Computed values

Au1 Cu4 Pd5 (Amm2)
functional: GGA-PBEsol
energy of formation: -0.10 eV per atom